DFT results

We ran r²SCAN+rVV10 on CaSn2Bi (P4/mmm) and found that its spectral width of the hyperbolic regime is 0.00 eV and its mean interband ε″ (800–2500 nm) is 56. When Hf6IrSe2 (P-62m, hexagonal) is calculated with r2SCAN, the spectral width of the hyperbolic regime is 0.00 eV and the mean interband ε″ (800–2500 nm) is 43. When Hf2Al6Si (C2/m, monoclinic) is calculated with r2SCAN, the spectral width of the hyperbolic regime is 0.00 eV and the mean interband ε″ (800–2500 nm) is 54. We ran r2SCAN on Zr2NiZn6 (P-3m1, trigonal) and found that its spectral width of the hyperbolic regime is 0.00 eV and its mean interband ε″ (800–2500 nm) is 50. We ran r2SCAN on Mg4Sn5 (I4/mmm, tetragonal) and found that its spectral width of the hyperbolic regime is 0.00 eV and its mean interband ε″ (800–2500 nm) is 80. When Ca2Ni6SiB (R-3m) is calculated with r2SCAN, the spectral width of the hyperbolic regime is 0.00 eV and the mean interband ε″ (800–2500 nm) is 47. We ran r2SCAN on YMg2Cu2 (I4/mmm, tetragonal) and found that its spectral width of the hyperbolic regime is 0.00 eV and its mean interband ε″ (800–2500 nm) is 22. We ran r2SCAN on LaPd2Sn2 (P4/nmm, tetragonal) and found that its spectral width of the hyperbolic regime is 0.00 eV and its mean interband ε″ (800–2500 nm) is 27.